Computed values

| crystal | system | theory | remark | sum of the two in-plane components of the infrared intensity per cell [km/mol] |
|---|---|---|---|---|
| (101) surface of α-cristobalite SiO2 with 4.9 Q³ silanols/nm² | band of the umbrella of CH3 bonded to Si (3 modes per cell) at the reacting site before the step O-SiMe3* + SiH(NMe2)3 → O-SiH(NMe2)2* + SiMe3(NMe2) (earlier: SiMe3(NMe2) binds at O-H and loses NMe2 as HNMe2), computational cell 1.6 nm² in area | PBEsol | not checked against measurements; rough, from few k-points | 97 |